Computed values

Compound	System	Method	Remark	Result
clean (110) surface of tungsten	AlCl3 adsorbed on a full inhibitor layer of aniline (bound by aniline → C6H6N* + ½ H2; 2.7 per nm²), surface cell area 1.48 nm²	r2SCAN+rVV10	-	d_min(Al_molecule–N_inhibitor) 1.93 Å; z(Al, precursor) − z(top heavy atom, undisturbed layer) -0.5 Å; Bader net charge of the adsorbate -0.02 e
clean (0001) surface of ruthenium	reaction Ru(tmm)(CO)3 → Ru(tmm)(CO)3* (between the inhibitors; Ru(tmm)(CO)3 = tricarbonyl(trimethylenemethane)ruthenium) at a full inhibitor layer of butylamine (bound by BuNH2 → C4H10N* + ½ H2; 2.5 per nm²), surface cell area 1.57 nm²	r2SCAN+rVV10	not checked against measurements; the inhibitors move aside, over an unknown barrier	reaction energy from the separated reactants to the adsorbed products -3.17 eV